DFT results

Compound, Case, Theory, Remark, Result
tellurium–iodine neutral-atom pair in isolation, "lowest electronic state found, unrestricted calculation", scalar-relativistic Hartree-Fock, unlike r2SCAN's, twice the total spin projection (2S_z) at 0.9 Å 3
neon–yttrium neutral-atom pair in isolation, "most stable electronic state found, E = 0 for the dissociated atoms", scalar-relativistic PBE0, not checked against measurements, interaction potential at an internuclear distance of 0.5 Å 817.0 eV; interaction potential at an internuclear distance of 0.6 Å 471.2 eV; interaction potential at an internuclear distance of 0.7 Å 272.5 eV; interaction potential at an internuclear distance of 0.8 Å 163.2 eV; interaction potential at an internuclear distance of 0.9 Å 102.8 eV; interaction potential at an internuclear distance of 1 Å 67.56 eV